Computed values

PtS$_{2}$ (P$\bar{3}$m1, no. 164) was studied in PBE+D3(BJ), where its mass per unit volume equals 8.337 g cm⁻³, its mean nearest-neighbour (NN) spacing equals 2.396 Å, its a equals 3.584 Å, its unit cell dimension c equals 4.641 Å and its mean distance d$_{avg}$ of the 3 nearest atoms from the S site equals 2.396 Å. Experiment gives it a density of 7.66 g/cm³ (298 K) and a = 3.537 Å (CdI2 type).
Within MACE-MPA-0 (machine-learned potential), GdZnTl (P6$_{3}$/mmc, no. 194) (remark: without LO-TO splitting) is found to have a highest optical phonon frequency at Γ of 164 1/cm.
HgZn$_{2}$Sn (F$\bar{4}$3m, no. 216) (external pressure of 1 GPa) was studied in PBEsol, where its V/N equals 20 Å3/atom.
Within PBEsol, InGa$_{4}$N$_{3}$As$_{2}$ (R3m, no. 160) is found to have a V/N of 16 Å3/atom.
Within PBE, PdNiSi (P$\bar{6}$2m, no. 189) (+2% biaxial strain parallel to (11$\bar{2}$0)) is found to have a V/N of 13 Å3/atom.
Within Stillinger-Weber (force field), Hg$_{3}$STe$_{2}$ (P3m1, no. 156) (uniaxially strained by +1.5% along [0001]) is found to have a strain-induced change in total energy of 1.136 meV per atom and a σ$_{uniaxial}$ (tensile > 0) of 0.798 GPa.
OsPb (P2$_{1}$3, no. 198) was studied in PET-MAD-S 1.6 (machine-learned potential) (remark: without LO-TO splitting), where its highest optical phonon frequency at Γ equals 171 1/cm.
HgZnTe2 (P3m1) was studied in r2SCAN, where its V/N equals 32 Å3/atom.